Simulation summary

With PET-OMAD-S (machine-learned potential), we obtain for a 2D form of TaSe2 (remark: without LO-TO splitting) a highest-frequency Γ mode without LO–TO splitting of 268 cm-1.

With MACE-MPA-0 (machine-learned potential), we obtain for monoclinic Ga4Te2SeS [Pm] (remark: without LO-TO splitting) a highest-frequency Γ mode without LO–TO splitting of 304 cm-1.

With DFT-PBEsol, we obtain for cubic MgTe [F-43m] (remark: without LO-TO splitting) a highest-frequency Γ mode without LO–TO splitting of 240 cm-1. Experimentally, MgTe (phase not stated) has a zone-centre TO phonon of 235 cm⁻¹ (300 K, Raman spectroscopy).

Calculations on B1 CaTe ([001] axis strained uniaxially by -1%) with DFT-PBEsol (remark: without LO-TO splitting) yield a highest-frequency Γ mode without LO–TO splitting of 175 cm-1.

With PBE+D3(BJ), we obtain for trigonal Al4Se3S [P3m1] ((0001)-plane biaxial strain: +1.5%) (remark: without LO-TO splitting) a highest-frequency Γ mode without LO–TO splitting of 463 cm-1.

Calculations on trigonal In2AlAs2Sb [P3m1] with PET-MAD-S 1.6 (machine-learned potential) (remark: without LO-TO splitting) yield a highest-frequency Γ mode without LO–TO splitting of 322 cm-1.

Calculations on trigonal Cd3SSe2 [P-3m1] with DFT-PBE (remark: without LO-TO splitting) yield a highest-frequency Γ mode without LO–TO splitting of 214 cm-1.

Calculations on tetragonal Mo3Al5 [P4/mmm] with MACE-MPA-0 (machine-learned potential) (remark: without LO-TO splitting) yield a highest-frequency Γ mode without LO–TO splitting of 312 cm-1.